| Formula | Space group | System | Theory | Result |
|---|---|---|---|---|
| monoclinic MgZn2Se3 | No. 9 | - | AMSET without the carriers' screening of phonons (r2SCAN's bands fitted to HSE06's, with spin-orbit coupling) | μe (AMSET, 900 K) 62 cm²/Vs; peak n-type thermoelectric power factor S²σ at 900 K from AMSET 4.6 μW/(cm K²); Seebeck coefficient calculated with AMSET at 900 K and an electron concentration of 10¹⁹ cm⁻³ -218 μV/K; maximum n-type thermoelectric figure of merit at 900 K for an assumed κL 0.32; electron mobility μe at 900 K along the second-highest-mobility axis (AMSET) 60 cm²/Vs; polar optical phonon scattering rate of electrons in the pure crystal at 900 K 144.1 per ps |
| Ag2MgSiS4 | I-42m | - | AMSET without the carriers' screening of phonons (r2SCAN's bands fitted to HSE06's, with spin-orbit coupling) | μe (AMSET, 900 K) 35 cm²/Vs; peak n-type thermoelectric power factor S²σ at 900 K from AMSET 4.7 μW/(cm K²); Seebeck coefficient calculated with AMSET at 900 K and an electron concentration of 10¹⁹ cm⁻³ -268 μV/K; maximum n-type thermoelectric figure of merit at 900 K for an assumed κL 0.33; electron mobility μe at 900 K along the second-highest-mobility axis (AMSET) 35 cm²/Vs; polar optical phonon scattering rate of electrons in the pure crystal at 900 K 157.8 per ps |
| tetragonal Mg2PbSiP4 | No. 82 | - | AMSET without the carriers' screening of phonons (r2SCAN's bands fitted to HSE06's, with spin-orbit coupling) | μe (AMSET, 900 K) 34 cm²/Vs; peak n-type thermoelectric power factor S²σ at 900 K from AMSET 9.9 μW/(cm K²); Seebeck coefficient calculated with AMSET at 900 K and an electron concentration of 10¹⁹ cm⁻³ -334 μV/K; maximum n-type thermoelectric figure of merit at 900 K for an assumed κL 0.59; electron mobility μe at 900 K along the second-highest-mobility axis (AMSET) 30 cm²/Vs; polar optical phonon scattering rate of electrons in the pure crystal at 900 K 99.6 per ps |
| PbSiO3 | R-3 | - | AMSET without the carriers' screening of phonons (r2SCAN's bands fitted to HSE06's, with spin-orbit coupling) | μe (AMSET, 900 K) 3 cm²/Vs; peak n-type thermoelectric power factor S²σ at 900 K from AMSET 6.6 μW/(cm K²); Seebeck coefficient calculated with AMSET at 900 K and an electron concentration of 10¹⁹ cm⁻³ -520 μV/K; maximum n-type thermoelectric figure of merit at 900 K for an assumed κL 0.47; electron mobility μe at 900 K along the second-highest-mobility axis (AMSET) 3 cm²/Vs; polar optical phonon scattering rate of electrons in the pure crystal at 900 K 520.1 per ps |
| rhombohedral CdAlSbS | No. 160 | - | AMSET without the carriers' screening of phonons (r2SCAN's bands fitted to HSE06's, with spin-orbit coupling) | μe (AMSET, 900 K) 72 cm²/Vs; peak n-type thermoelectric power factor S²σ at 900 K from AMSET 7.3 μW/(cm K²); Seebeck coefficient calculated with AMSET at 900 K and an electron concentration of 10¹⁹ cm⁻³ -242 μV/K; maximum n-type thermoelectric figure of merit at 900 K for an assumed κL 0.47; electron mobility μe at 900 K along the second-highest-mobility axis (AMSET) 64 cm²/Vs; polar optical phonon scattering rate of electrons in the pure crystal at 900 K 104.5 per ps |
| kyawthuite (BiSbO4) | - | - | AMSET without the carriers' screening of phonons (r2SCAN's bands fitted to HSE06's, with spin-orbit coupling) | μe (AMSET, 900 K) 3 cm²/Vs; peak n-type thermoelectric power factor S²σ at 900 K from AMSET 3.0 μW/(cm K²); Seebeck coefficient calculated with AMSET at 900 K and an electron concentration of 10¹⁹ cm⁻³ -434 μV/K; maximum n-type thermoelectric figure of merit at 900 K for an assumed κL 0.23; electron mobility μe at 900 K along the second-highest-mobility axis (AMSET) 3 cm²/Vs; polar optical phonon scattering rate of electrons in the pure crystal at 900 K 627.8 per ps |
| orthorhombic La3GaO6 | No. 36 | temperature: 900, carriers: electrons, doping: 19 | AMSET, without screening, in r2SCAN with spin-orbit coupling | μe (AMSET, 900 K) 2 cm²/Vs; Seebeck coefficient calculated with AMSET at 900 K and an electron concentration of 10¹⁹ cm⁻³ -373 μV/K; peak n-type thermoelectric power factor S²σ at 900 K from AMSET 0.7 μW/(cm K²) |
| rock salt CaPo | - | - | AMSET without the carriers' screening of phonons (r2SCAN's bands fitted to HSE06's, with spin-orbit coupling) | μe (AMSET, 900 K) 16 cm²/Vs; peak n-type thermoelectric power factor S²σ at 900 K from AMSET 16.8 μW/(cm K²); Seebeck coefficient calculated with AMSET at 900 K and an electron concentration of 10¹⁹ cm⁻³ -429 μV/K; maximum n-type thermoelectric figure of merit at 900 K for an assumed κL 0.83; electron mobility μe at 900 K along the second-highest-mobility axis (AMSET) 16 cm²/Vs; polar optical phonon scattering rate of electrons in the pure crystal at 900 K 281.9 per ps |
| sanmartinite (ZnWO4) | - | - | AMSET without the carriers' screening of phonons (r2SCAN's bands fitted to HSE06's, with spin-orbit coupling) | μe (AMSET, 900 K) 1 cm²/Vs; peak n-type thermoelectric power factor S²σ at 900 K from AMSET 1.8 μW/(cm K²); Seebeck coefficient calculated with AMSET at 900 K and an electron concentration of 10¹⁹ cm⁻³ -488 μV/K; maximum n-type thermoelectric figure of merit at 900 K for an assumed κL 0.15; electron mobility μe at 900 K along the second-highest-mobility axis (AMSET) 1 cm²/Vs; polar optical phonon scattering rate of electrons in the pure crystal at 900 K 807.3 per ps |
| orthorhombic Mg2ZnSeS2 | No. 36 | - | AMSET without the carriers' screening of phonons (r2SCAN's bands fitted to HSE06's, with spin-orbit coupling) | μe (AMSET, 900 K) 33 cm²/Vs; peak n-type thermoelectric power factor S²σ at 900 K from AMSET 3.8 μW/(cm K²); Seebeck coefficient calculated with AMSET at 900 K and an electron concentration of 10¹⁹ cm⁻³ -253 μV/K; maximum n-type thermoelectric figure of merit at 900 K for an assumed κL 0.27; electron mobility μe at 900 K along the second-highest-mobility axis (AMSET) 34 cm²/Vs; polar optical phonon scattering rate of electrons in the pure crystal at 900 K 202.3 per ps |
| La6WO12 | R-3 | - | AMSET without the carriers' screening of phonons (r2SCAN's bands fitted to HSE06's, with spin-orbit coupling) | μe (AMSET, 900 K) 0.0 cm²/Vs; peak n-type thermoelectric power factor S²σ at 900 K from AMSET 0.2 μW/(cm K²); Seebeck coefficient calculated with AMSET at 900 K and an electron concentration of 10¹⁹ cm⁻³ -592 μV/K; maximum n-type thermoelectric figure of merit at 900 K for an assumed κL 0.02; electron mobility μe at 900 K along the second-highest-mobility axis (AMSET) 0.0 cm²/Vs; polar optical phonon scattering rate of electrons in the pure crystal at 900 K 400.1 per ps |
| rhombohedral CdGaSbS | No. 160 | - | AMSET without the carriers' screening of phonons (r2SCAN's bands fitted to HSE06's, with spin-orbit coupling) | μe (AMSET, 900 K) 133 cm²/Vs; peak n-type thermoelectric power factor S²σ at 900 K from AMSET 8.5 μW/(cm K²); Seebeck coefficient calculated with AMSET at 900 K and an electron concentration of 10¹⁹ cm⁻³ -213 μV/K; maximum n-type thermoelectric figure of merit at 900 K for an assumed κL 0.53; electron mobility μe at 900 K along the second-highest-mobility axis (AMSET) 116 cm²/Vs; polar optical phonon scattering rate of electrons in the pure crystal at 900 K 67.5 per ps |
| hexagonal ordered Sr0.5Ca0.5P | No. 189 | - | AMSET without the carriers' screening of phonons (r2SCAN's bands fitted to HSE06's, with spin-orbit coupling) | μe (AMSET, 900 K) 11 cm²/Vs; peak n-type thermoelectric power factor S²σ at 900 K from AMSET 22.7 μW/(cm K²); Seebeck coefficient calculated with AMSET at 900 K and an electron concentration of 10¹⁹ cm⁻³ -477 μV/K; maximum n-type thermoelectric figure of merit at 900 K for an assumed κL 0.99; electron mobility μe at 900 K along the second-highest-mobility axis (AMSET) 2 cm²/Vs; polar optical phonon scattering rate of electrons in the pure crystal at 900 K 251.5 per ps |
| monoclinic Zn2WO4 | No. 15 | - | AMSET without the carriers' screening of phonons (r2SCAN's bands fitted to HSE06's, with spin-orbit coupling) | μe (AMSET, 900 K) 1 cm²/Vs; peak n-type thermoelectric power factor S²σ at 900 K from AMSET 3.5 μW/(cm K²); Seebeck coefficient calculated with AMSET at 900 K and an electron concentration of 10¹⁹ cm⁻³ -559 μV/K; maximum n-type thermoelectric figure of merit at 900 K for an assumed κL 0.29; electron mobility μe at 900 K along the second-highest-mobility axis (AMSET) 1 cm²/Vs; polar optical phonon scattering rate of electrons in the pure crystal at 900 K 805.4 per ps |
| CaYO(BO3) | Pnma | - | AMSET without the carriers' screening of phonons (r2SCAN's bands fitted to HSE06's, with spin-orbit coupling) | μe (AMSET, 900 K) 4 cm²/Vs; peak n-type thermoelectric power factor S²σ at 900 K from AMSET 1.5 μW/(cm K²); Seebeck coefficient calculated with AMSET at 900 K and an electron concentration of 10¹⁹ cm⁻³ -354 μV/K; maximum n-type thermoelectric figure of merit at 900 K for an assumed κL 0.12; electron mobility μe at 900 K along the second-highest-mobility axis (AMSET) 3 cm²/Vs; polar optical phonon scattering rate of electrons in the pure crystal at 900 K 708.9 per ps |
| triclinic Cu2Zn3(AsO4)4 | No. 1 | - | AMSET without the carriers' screening of phonons (r2SCAN's bands fitted to HSE06's, with spin-orbit coupling) | μe (AMSET, 900 K) 0.0 cm²/Vs; peak n-type thermoelectric power factor S²σ at 900 K from AMSET 0.3 μW/(cm K²); Seebeck coefficient calculated with AMSET at 900 K and an electron concentration of 10¹⁹ cm⁻³ -595 μV/K; maximum n-type thermoelectric figure of merit at 900 K for an assumed κL 0.03; electron mobility μe at 900 K along the second-highest-mobility axis (AMSET) 0.0 cm²/Vs; polar optical phonon scattering rate of electrons in the pure crystal at 900 K 1410.5 per ps |